{"formula": "Sc6Zn4CdSi", "sg": "Cmmm", "xc": "PBEsol", "heat of formation [eV per atom]": -0.43}
{"formula": "MgLuCu2", "sg": "Amm2", "xc": "PBEsol", "heat of formation [eV per atom]": -0.15}
{"formula": "Al4CoRh2Ru", "sg": "R-3m", "xc": "PET-OMat-S (machine-learned potential)", "heat of formation [eV per atom]": -0.87}
{"formula": "Ir8Ta", "sg": "I4/mmm", "xc": "SCAN", "remark": "doubtful: it includes the strain energy of another functional's geometry", "heat of formation [eV per atom]": -0.25}
{"formula": "AlCo3Ta2", "sg": "P4/mmm", "xc": "r²SCAN", "heat of formation [eV per atom]": -0.20}
{"formula": "CoSiTi", "sg": "F-43m", "xc": "SevenNet-l3i5 (machine-learned potential)", "heat of formation [eV per atom]": -0.73}
{"formula": "Ba3F18GeSn2", "sg": "R32", "xc": "r²SCAN", "heat of formation [eV per atom]": -3.32}
{"formula": "molybdenum monocarbide", "sg": "F-43m", "xc": "OFR2", "heat of formation [eV per atom]": 0.35, "experiment": "MoC (phase not stated): formation enthalpy -8.368 kJ/mol (298 K)"}
{"formula": "GaMn2Nb", "sg": "Fm-3m", "case": "spins ferromagnetic", "xc": "r²SCAN", "remark": "doubtful", "heat of formation [eV per atom]": -0.21}
{"formula": "Al6O12SSr4", "sg": "I-43m", "xc": "SCAN+rVV10", "heat of formation [eV per atom]": -3.34}
{"formula": "Rb4OsO4", "sg": "C2/m", "xc": "mBEEF", "remark": "doubtful: it includes the strain energy of another functional's geometry", "heat of formation [eV per atom]": -1.36}
{"formula": "ordered In0.5Ga0.5As", "sg": "P3m1", "xc": "PET-OMat-S (machine-learned potential)", "heat of formation [eV per atom]": -0.25}